Simulation summary

1. cubic ScMoCr4 (F-43m): DFT (PBEsol) heat of formation 0.0 eV per atom
2. CrRh4CuGa2 (P4/mmm), at 2.5 GPa: r2SCAN meta-GGA magnetic moment per atom 0.0 μ_B/atom
3. tetragonal HfCuGeSi (P4/nmm): r2SCAN meta-GGA heat of formation -0.4 eV per atom
4. monoclinic gallium(III) telluride (Ga2Te3) (P21/m): SevenNet-0 (machine-learned potential) heat of formation -0.3 eV per atom [measured: Ga2Te3 (F-43m): formation enthalpy -193 kJ/mol (298 K, calorimetry)]
5. tetragonal NbPtAl2 (P4/mmm), +1.5% uniaxial strain along [001]: HISS lowest q = 0 optical phonon frequency ν_opt (minus sign if imaginary) 95.82 cm⁻¹
6. Ga3AlP3As (Amm2): r2SCAN meta-GGA heat of formation -0.5 eV per atom
7. Ca2MgSe3 (P-3m1), on the lattice of Ca2MgS3: r2SCAN meta-GGA calculated energy gap 2.3 eV
8. WC-type ruthenium monoboride: PBEsol+DMFT largest long-lived d-shell local moment in the paramagnetic state 0.066 μB, largest unscreened (instantaneous) d-shell local moment 1.507 μB, quasiparticle mass renormalization 1.131
9. tetragonal Ca2CrO4 (I4/mmm): r2SCAN meta-GGA magnetic moment per atom 0.3 μ_B/atom
10. CsCl-type AlPt: optB88-vdW volume 15 A^3/atom
11. trigonal In5GaP5As (P3m1), +2% biaxial strain in the (11-20) plane, other dimensions held: r2SCAN+SOC strain energy 9.917 meV per atom, direction-averaged in-plane stress σ_ip (positive for tension) 3.021 GPa
12. Ti4AsPS4 (P2/m): HSE06+D3(BJ) volume 17 A^3/atom
13. cubic CuAl (Pm-3m), +1.6% biaxial strain in the (001) plane: r2SCAN meta-GGA density of states N(E) averaged over approximately E_F ± 0.2 eV 0.273 states/eV per atom, mean Fermi speed 9.081 10⁵ m/s, direction-averaged in-plane stress σ_ip (positive for tension) -1.470 GPa
14. 1T-PdSe2 (P-3m1), +0.75% shear strain between [0001] and [1-100]: PET-OMat-S (machine-learned potential) lowest q = 0 optical phonon frequency ν_opt (minus sign if imaginary) 119.0 cm⁻¹
15. trigonal HfVS2Te2 (P-3m1): optB88-vdW volume 23 A^3/atom
16. trigonal LaYCu2S4 (P-3m1), +0.75% biaxial strain in the (11-20) plane: TASK calculated direct gap E_g,dir 2.955 eV